Calculated properties

Within HSE06, rhombohedral ordered Mg$_{0.4}$Cd$_{0.2}$Zn$_{0.4}$Te (R3m) is found to have a conduction-band effective mass of 0.14 m_0. tetragonal Au$_{6}$Pd (P4/mmm) was studied in SevenNet-l3i5 (machine-learned potential), where its ΔH$_{f}$ equals 0.02 eV/atom. Mg2ZnCdSe4 (Cm) was studied in GLLB-SC, where its calculated lowest direct bandgap equals 3.036 eV. Within HSE06+D3(BJ), trigonal Pt$_{2}$S$_{3}$Se$_{3}$Zr (P3m1) is found to have a ΔH$_{f}$ of -0.88 eV/atom.